DFT results

[DFT-r2SCAN] chromium at the coincidence-lattice interface of rhodium (111) with the aluminum-terminated (0001) face of α-phase Al2O3, substitutional at the most loosely packed Rh site, 0.75 nm² per solute, 3:1 supercell matching, rotation 30°, in-plane strain in Al2O3 of -2.2% and -2.2% (remark: not checked against measurements; an idealized interface, with no sites tried inside the Al2O3; the cell's two interfaces act on each other across the thin layer; the host has moments that may be an artifact): segregation energy relative to a substitutional site in bulk Rh (negative = favorable segregation) = -0.20 eV
[DFT-r2SCAN] W segregant at the Ta-terminated Rh(111)/WC-type TaN(0001) coincidence interface, one solute atom per 1.00 nm², with TaN strained 1.5% and 1.5% to fit a 16:13 surface-cell match at 13.9° rotation (remark: not checked against measurements; an idealized interface, with no sites tried inside the TaN): ΔE_seg for the most stable segregation site, bulk Rh substitutional reference (negative = attractive) = 0.22 eV
[DFT-r2SCAN] fcc Rh symmetric tilt Σ5 (310)/[001] GB with Cr solute, solute on the Rh site 2.3 Å away from the interface plane, boundary area of 0.91 nm² per solute atom (remark: this method missed its lab check): segregation energy relative to a substitutional site in bulk Rh (negative = favorable segregation) = -0.01 eV